Calculated properties

formula & space group & case & functional & remark & result \\
\hline
Ag & Fm3̄m, No. 225 & Ga_Ag at the (111) CTB, relative to the bulk site & r2SCAN (VASP) & not checked against measurements & site energy at 0.0 Å from the fault center (hexagonal stacking) -0.019 eV; site energy at 2.4 Å from the fault center (cubic stacking) 0.000 eV; site energy at 4.8 Å from the fault center (cubic stacking) 0.000 eV \\
bare InP(110) & - & band of the In-Cl stretch of Cl bonded to In (one mode per cell) at the reacting site after the step HfCl4 → HfCl3* + Cl*, 1.5 nm² cell & DFT (PBEsol) & the product may have lower forms & ω_harm 317 cm-1 \\
gaseous SnH2(OH) & - & name: dihydrido(hydroxo)tin & binary-encounter-Bethe (BEB) theory on G0W0 levels//ωB97X-D3(BJ) & not checked against measurements & 10 eV total electron ionisation (EI) cross-section 0.188 Å²; 12 eV total electron ionisation (EI) cross-section 0.504 Å²; 15 eV total electron ionisation (EI) cross-section 1.48 Å²; 20 eV total electron ionisation (EI) cross-section 3.13 Å²; 30 eV total electron ionisation (EI) cross-section 5.25 Å²; 50 eV total electron ionisation (EI) cross-section 6.77 Å² \\
corundum (Al₂O₃) & - & rhodium interstitial (Rhᵢ), charge +1, spin 1, about S6 symmetry, nucleus: Al with 6 O at 1.83 to 1.98 Å, 3.7 Å from the atom with the most spin, mean of 6 alike & r2SCAN on HSE06 geometries & - & ²⁷Al quadrupolar coupling constant -3.59 MHz; spin density integrated over the atom's Voronoi cell 0.003 electrons \\
β-Si₃N₄(0001) surface terminated with 6.0 F and 6.0 NH per nm² & - & ligand transfer F* + AlCl(CH3)2 → Cl* + AlF(CH3)2, which hands Cl to a top Si atom (originally bonded to 3 N and 1 F), cell area 1.50 nm² & r2SCAN+rVV10 & - & net Bader charge on the reacting Si atom at the saddle point 3.12 e; net Bader charge on the reacting F atom at the saddle point -0.90 e; net Bader charge on the reacting Al atom at the saddle point 2.43 e; net Bader charge on the reacting Cl atom at the saddle point -0.79 e \\
MoS2 & - & recoiling Mo atom, 2H polytype, bonded to 6 S, 150-atom cell at 0 K, at r2SCAN+rVV10's lattice, kicked along [1 -0.71 -0.29 -0.73], 24° from pointing at a bonded neighbour, on a line that passes 1.0 Å from the S atom 2.2 Å ahead, one trajectory after a recoil of 20.6 eV & r2SCAN molecular dynamics & - & distance of the primary knock-on atom (PKA) from its initial position at 764.65 fs 3.23 angstrom \\
reaction MoCp2Cl2* → MoCp2Cl* + Cl* on Mo(110) precovered with 5.7 CH3 per nm² & - & A = 1.75 nm² & harmonic transition-state theory on rev-vdW-DF2 & this method missed its lab check on clean surfaces' barriers; an adsorbed state may be short-lived; may be too fast, as any rise to the separated fragments isn't counted & log10(k1/s⁻¹), forward step, T = 200 °C 7.1; log10(k1/s⁻¹), forward step, T = 300 °C 8.1; log10(k1/s⁻¹), forward step, T = 400 °C 8.8 \\
periclase (MgO) & - & vacancy–aluminum defect pair (V_Mg–Al_Mg), charge +1, spin 1, about C2v symmetry, nucleus: Mg with 6 O at 2.04 to 2.15 Å, 2.15 Å from the atom with the most spin, mean of 4 alike & hybrid DFT (HSE06) & - & ²⁵Mg NQCC 3.47 MHz; EFG asymmetry parameter η 0.49; spin density integrated over the atom's Voronoi cell -0.005 electrons; l = 0 projected spin population in the atom's PAW sphere -0.001 electrons; net p-electron spin within the atom's projector augmented-wave sphere -0.001 electrons; d contribution to the site's PAW-sphere spin magnetisation -0.001 electrons \\
amorphous-phase Si₂N₂O & - & reaction Si-O + CH3OH → Si-OCH3 + H-O of one molecule with one Si-O bond, attack on Si bonded to 1 O and 3 N, cleaving one typical 1.64 Å bond to O that bridges 2 Si at 114° & r2SCAN on r2SCAN+rVV10 geometries & barely checked against measurements; a learned potential made the glass; other bonds change too; probably about 0.2 eV too low, to judge by coupled cluster on molecules; includes the molecule's move from another atom, where it may react more easily; the attacked bond doesn't fully break; a higher saddle may lie on the way & transition-state energy above the molecule's lowest state beside the bond 1.82 eV \\
the gas-phase ligand exchange Ti(CH3)2Cp2 + AlH3 → TiH(CH3)2Cp + AlH2Cp & - & - & ωB97M-V//ωB97X-D3(BJ) & not checked against measurements & reaction enthalpy ΔHr (298 K) 84.2 kJ mol⁻¹; free enthalpy of reaction ΔrG at 100 °C and 1 bar 55.9 kJ mol⁻¹; free enthalpy of reaction ΔrG at 200 °C and 1 bar 48.6 kJ mol⁻¹; free enthalpy of reaction ΔrG at 300 °C and 1 bar 41.3 kJ mol⁻¹; free enthalpy of reaction ΔrG at 400 °C and 1 bar 34.0 kJ mol⁻¹ \\
(101) surface of α-cristobalite SiO₂ with 4.9 chlorine atoms per square nanometer & - & etch step (*O)3SiCl + HF(g) → (*O)2SiClF + *OH (HF breaking the Si-O back bond), in-plane cell area of 1.63 nm² & rev-vdW-DF2//r2SCAN+rVV10 & not checked against measurements & energy change on adsorption of the intact reactant (negative if bound) -0.21 eV; product energy minus the sum of the isolated reactant energies 0.62 eV; reaction energy from separated reactants to product at the most favorable site found -0.29 eV \\
OsAl & Pm3̄m, No. 221 & potassium diffusion via vacancies, substitutional on the Al site, paired with an Al vacancy, chemical potentials limited by the elemental phases or spontaneous vacancy formation, competing compounds neglected & DFT (r2SCAN) & this method missed its lab check; diffusion in real samples may be far faster & Q with thermal equilibrium vacancies (Os-rich limit) 4.35 eV; Q with thermal equilibrium vacancies (Al-rich limit) 5.23 eV \\
amorphous ternary oxide containing gallium and zinc in a mole ratio of 2 to 1 & - & Ga atom (bonded to 4 O; 3.64 Å from the defect) at interstitial H (charge -1; as a hydroxyl; nearest metals Ga at 2.4 Å, Zn at 2.5 Å, Zn at 3.1 Å, Ga at 3.1 Å and Zn at 3.2 Å) & LAK on r2SCAN geometries & such values missed their lab check; a learned potential made the glass; it may ionize in a larger cell; metals trap two of the electrons & ⁷¹Ga NMR quadrupolar coupling parameter C_Q -16.9 MHz \\
gaseous SePh2⁺ & - & doublet, cation of: diphenylselenium & ωB97X-D3(BJ) & - & zero-point energy correction 5.004 eV \\
H at a subsurface interstitial site of Ru(101̄1) & - & 10.6 H/nm² adlayer (7 per cell), weakest-bound atom placed in its most stable position 2.15 to 4.3 Å beneath the surface, all others adsorbed & RPBE on rescaled rev-vdW-DF2 geometries & the same calculation in rev-vdW-DF2 missed its lab check on pure metals & relative energy (on-surface hydrogen taken as zero) 0.87 eV \\
O vacancy near the a-Al₂O₃/c-In₂O₃(001) (bixbyite) interface & - & 0.0 Å into the amorphous Al2O3 from interface 2, at a site bonded to 2 Al + 2 In, Fermi level at the VBM of bixbyite In2O3, against O2 molecules & DFT (r2SCAN) & one site in one model; includes a wider rearrangement of the stack; not converged with the cell's size; a lower structure may be missing; not checked against measurements & defect formation energy in charge state +2 1.03 eV \\
monoclinic ZrO₂ of space group P21/c doped with La (6.25% of cation sites) and Sc (6.25% of cation sites), compensated by vacancies on 3.12% of O sites & - & relaxed lattice parameters and positions (zero stress), one Zr₂₈La₂Sc₂O₆₂ SQS, no configurational averaging & r2SCAN+rVV10 & - & effective coordination number of La 7.0; mean bond length at La sites 2.412 angstrom; effective coordination number of Zr 6.5; mean bond length at Zr sites 2.138 angstrom; effective coordination number of Sc 5.7; mean bond length at Sc sites 2.114 angstrom \\
wurtzite GaN & - & beryllium–beryllium defect pair (Beᵢ–Be_Ga), charge +1, Cs symmetry, local vibrational mode: the 9th highest of 10, in a phonon gap & DFT (r2SCAN) & its lab check passed, but had no case like this & harmonic vibrational wavenumber 419 cm-1 \\
CuAu-type InGaAs₂ & - & hydrogen–silicon defect pair (Hᵢ–Si_In), In and Ga in alternate (001) planes (the real alloy is mostly random), charge 0, Cs symmetry, atom: the defect's H, with 1 Si as neighbours & DFT (r2SCAN) & - & on-site force constant along the stiffest axis (all other atoms fixed) 13.5 eV/Å²; on-site force constant along the intermediate principal axis (all other atoms fixed) 2.92 eV/Å²; self-force constant along the softest principal axis with the rest of the lattice frozen 2.44 eV/Å²; ΔZPE (H − D, harmonic approximation) 65 meV \\
rutile GeO2 & P42/mnm & interstitial Cu & DFT (r2SCAN) & - & Bader charge on Cu for defect charge state q = +3 1.28 e; Bader charge on Cu for defect charge state q = +2 1.15 e; Bader charge on Cu for defect charge state q = +1 0.68 e \\
amorphous InGaZnO₄ surface at a coverage of 6.9 OH per nm² & - & C atom (bonded to N and 3 C; C-N 1.52 Å, C-C 1.53 Å) of intact adsorbed SiH2(NHtBu)2, adsorbate coverage of 0.43 per nm² & r2SCAN on r2SCAN+rVV10 geometries & one small patch, and a learned potential made the glass; the surface is metastable, as it has a lower form; a bond of the surface opens & C Bader charge (ground state) 0.32 e; final-state partial charge on C from Bader analysis, including the charge of the core hole -0.74 e; Bader electrons gained by the adsorbate upon core-hole creation (overestimates the charge transfer) 0.15 \\
CaF₂ & Fm3̄m, No. 225 & gold replacing calcium (Au_Ca) & r2SCAN with HSE06 band edges & such peaks were too low in GaN; this method missed its lab check on levels & emission peak energy for radiative electron capture in charge state 0 2.95 eV \\
In-Ga-Zn oxide (amorphous, 5:1:6 metal atomic ratio) & - & In atom (with a share of the trapped electrons; neighbours O at 2.10, 2.11, 2.23 and 2.25 Å; nearest metal In at 2.88 Å; 2.35 Å from the defect) at an O vacancy with one H 2.5 Å away (charge -1; as H on metal; the missing O was bonded to 3 In; the metals nearest to the vacant site are In at 1.9 Å, In at 2.2 Å, In at 2.4 Å, In at 2.5 Å and Ga at 3.6 Å) & DFT (r2SCAN) & not checked against measurements; a learned potential made the glass; it may ionize in a larger cell; metals trap two of the electrons, and in HSE06 such forms are almost never as stable as charge +1; includes a lasting rearrangement of the glass; without the cell's charged background, about 0.2 eV higher per unit of positive charge; with the core hole its sign may differ & In 1s binding energy shift without final-state effects, relative to the In average in the defect-free film 0.40 eV; initial-state ΔBE(In 1s) vs. the same atom without the defect 0.10 eV \\
the reactant complex of the gas-phase ligand exchange PtH(CH3)(cod) + AlH3 → PtH2(cod) + AlH2(CH3) & - & singlet; cod: 1,5-cyclooctadiene & r2SCAN-D4//ωB97X-D3(BJ) & not checked against measurements & ΔH_298 with respect to the isolated reactants -115.6 kJ mol⁻¹ \\
individual Ni atom on the (0001) surface of Re & - & - & r2SCAN+rVV10 & this method missed its lab check on barriers & adatom migration barrier for hopping in the most favorable direction 0.334 eV \\
a 4-atom In cluster on bare CoSi2(111), ending in a Si-Co-Si trilayer & - & lowest heaped or upright form & r2SCAN+rVV10 & - & shortest intracluster In–In distance 2.83 angstrom; nearest-neighbour distance to surface Si 2.60 angstrom; total Bader charge of the cluster 1.34 e; Hirshfeld net spin population N↑ − N↓ of the cluster 0.0 Bohr magnetons; metal–support adhesion energy of the whole cluster, with the free cluster held in its adsorbed shape (positive if bound) 8.60 eV \\
TiC & Fm3̄m, No. 225 & solute Ga atoms, element-rich limits at μi = μi(pure element) or where a vacancy formation energy reaches zero, other compounds neglected & DFT (r2SCAN) & not checked against measurements & Ti-rich equilibrium activation enthalpy of interstitial diffusion, with its most stable site as the zero of energy 6.08 eV; C-rich equilibrium activation enthalpy of interstitial diffusion, with its most stable site as the zero of energy 5.57 eV \\
SiH2(NHtBu)2 adsorbed on fluorinated bixbyite In2O3(111), with 3.4 bridging F per nm² & - & associative (non-dissociative) adsorption at 0.56 nm⁻² & r2SCAN+rVV10 & at best metastable, as a reacted form is lower in r2SCAN+rVV10 & shortest adsorbate–surface N–In distance 2.30 angstrom; shortest adsorbate–surface Si–O distance 1.73 angstrom; minimum H-bond length, adsorbate N-H···F (H···acceptor distance) 2.12 angstrom; largest Δr(Si–N) upon adsorption 0.145 angstrom; largest Δr(Si–H) upon adsorption 0.103 angstrom; largest Δr(C–N) upon adsorption 0.037 angstrom \\
oxygen vacancy near the interface of silicon (110) with SiO₂ & - & 0.1 Å into the Si from interface 1, total charge 0, reaction: Si-Si + H2 → Si-H + H-Si & HISS & one path at one site in one model; not checked against measurements & activation energy of the forward reaction 2.32 eV; reverse barrier 2.68 eV; reaction energy ΔEr (EFS − EIS) -0.36 eV \\
A-La₂O₃ & - & tin replacing lanthanum (Sn_La), spin-polarized, total moment 0 μB at charge state +1 and 1 μB at charge state 0, not the lowest-energy structure but a metastable one at charge state +1 & DD-r2SCAN & one charge is never the lowest (negative U); the host also self-traps holes; such values missed their lab check & PL band width W(0 K) for hole capture by the 0 state 0.49 eV \\
AlAs & F4̄3m, No. 216 & As-core undissociated 60° dislocation with B on the Al site,, Burgers vector 1/2⟨110⟩, line along ⟨110⟩, glide plane (111), core structure: glide set, with a 5/7 ring and a single period, one defect per 16.1 Å of line & DFT (r2SCAN) & not checked against measurements & Fermi level above the bulk VBM at which the defect at the core changes between charge states +2 and 0 0.76 eV \\
reaction cyclo[CH2CHCHCHCHCH]* → C6H6* + H* on Mo/Si-terminated tetragonal MoSi2(110) & - & - & rev-vdW-DF2 & this method missed its lab check & ETS − EIS, with the adsorbed reactant as initial state 0.87 eV \\